Within LAK on r2SCAN geometries, a Zn atom (neighbours O at 1.95, 1.95, 1.98 and 2.02 Å; nearest metal In at 2.97 Å; 3.88 Å from the defect) at interstitial H (charge +1; as a hydroxyl; nearest metals Zn at 2.3 Å, Zn at 2.6 Å, Zn at 2.6 Å, Zn at 2.7 Å and Ga at 2.8 Å) in amorphous InGaZnO4 (remark: such values missed their lab check; a learned potential made the glass; the sign means little, as η is near 1) is found to have a ⁶⁷Zn quadrupole coupling constant (C_Q) of 16.3 MHz and an electric field gradient asymmetry parameter of 0.93. Within LAK on r2SCAN geometries, a Zn atom (bonded to 4 O; 3.73 Å from the defect) at an O vacancy holding one H (charge +1; as H on metal; the missing O was bonded to 2 In and 1 Zn; nearest metals Zn at 1.8 Å, In at 2.1 Å, Zn at 2.7 Å, In at 2.7 Å and Zn at 2.9 Å) in a-InZnO (In:Zn = 1:3) (remark: such values missed their lab check; a learned potential made the glass; includes a lasting rearrangement of the glass) is found to have a ⁶⁷Zn quadrupole coupling constant (C_Q) of 20.3 MHz. Within HSE06 on r2SCAN geometries, a Zn atom (bonded to 4 O at 1.95 to 2.05 Å) in amorphous indium gallium zinc oxide with an atomic ratio of In:Ga:Zn = 5:1:3 (non-defective cell, melt-quench realization 1) (remark: such values missed their lab check; a learned potential made the glass) is found to have a ⁶⁷Zn quadrupole coupling constant (C_Q) of 17.6 MHz. Within HSE06 on r2SCAN geometries, a Zn atom (bonded to 5 O; to 4 O without the defect; 2.97 Å from the defect) at interstitial H (charge -1; as a hydroxyl; nearest metals Ga at 2.4 Å, Zn at 2.7 Å, Ga at 2.8 Å, Zn at 2.8 Å and Zn at 3.0 Å) in amorphous indium gallium zinc oxide with an atomic ratio of In:Ga:Zn = 3:1:1 (remark: such values missed their lab check; a learned potential made the glass; it may ionize in a larger cell; metals trap two of the electrons, and in HSE06 such forms are almost never as stable as charge +1; includes a lasting rearrangement of the glass) is found to have a ⁶⁷Zn quadrupole coupling constant (C_Q) of 26.1 MHz. Within HSE06 on r2SCAN geometries, a Zn atom (bonded to 4 O at 1.92 to 2.05 Å) in amorphous indium gallium zinc oxide with an atomic ratio of In:Ga:Zn = 2:1:3 (non-defective cell, melt-quench realization 1) (remark: such values missed their lab check; a learned potential made the glass) is found to have a ⁶⁷Zn quadrupole coupling constant (C_Q) of 21.7 MHz. Within HSE06 on r2SCAN geometries, a Zn atom (bonded to 4 O; 2.52 Å from the defect) at interstitial H (charge -1; as a hydroxyl; nearest metals Zn at 2.5 Å, Zn at 2.5 Å, Zn at 2.6 Å, In at 2.6 Å and In at 2.6 Å) in amorphous In-Zn oxide (In:Zn = 1:1) (remark: such values missed their lab check; a learned potential made the glass; metals trap two of the electrons, and in HSE06 such forms are almost never as stable as charge +1) is found to have a ⁶⁷Zn quadrupole coupling constant (C_Q) of 16.8 MHz. Within LAK on r2SCAN geometries, a Zn atom (bonded to 4 O; 3.22 Å from the defect) at an O vacancy holding one H (charge +1; as H on metal; the missing O was bonded to 2 In and 2 Zn; nearest metals In at 1.9 Å, Zn at 2.5 Å, In at 2.6 Å, Zn at 3.0 Å and Zn at 3.4 Å) in amorphous In-Ga-Zn oxide (In:Ga:Zn = 1:1:2) (remark: such values missed their lab check; a learned potential made the glass) is found to have a ⁶⁷Zn quadrupole coupling constant (C_Q) of 28.4 MHz. A Zn atom (bonded to 6 O; 3.61 Å from the defect) at an O vacancy holding one H (charge +1; as H on metal; the missing O was bonded to 3 In; nearest metals In at 2.1 Å, In at 2.2 Å, In at 2.6 Å, Zn at 3.3 Å and Zn at 3.5 Å) in amorphous indium gallium zinc oxide with an atomic ratio of In:Ga:Zn = 3:1:2 was studied in r2SCAN meta-GGA (remark: such values missed their lab check; a learned potential made the glass), where its ⁶⁷Zn quadrupole coupling constant (C_Q) equals 14.5 MHz and its electric field gradient asymmetry parameter equals 0.28.